## gas-phase reaction Ag(iPr-amd) + H2O → Ag(OH) + HiPr-amd, iPr-amd: N,N'-diisopropylacetamidinato
transition-state theory on r2SCAN-D4//PBE0-D3(BJ) results
remark: not checked against measurements; the saddle lies below the separated products; the reactants first form a complex; the barrier from the reactants' complex may be much higher
log10 k_eff (s⁻¹) per molecule at 100 Pa co-reactant pressure and 200 °C: 2.4
log10 k_eff (s⁻¹) per molecule at 100 Pa co-reactant pressure and 300 °C: 3.5

## gas-phase reaction IrCl3 + H2 → IrHCl2 + HCl
transition-state theory on CCSD(T)//ωB97M-V results
remark: not checked against measurements; the program warned about an electronic state; oxidative addition wasn't searched
log10 k_eff (s⁻¹) per molecule at 100 Pa co-reactant pressure and 200 °C: 0.3
log10 k_eff (s⁻¹) per molecule at 100 Pa co-reactant pressure and 300 °C: 1.1
log10 k_eff (s⁻¹) per molecule at 100 Pa co-reactant pressure and 400 °C: 1.7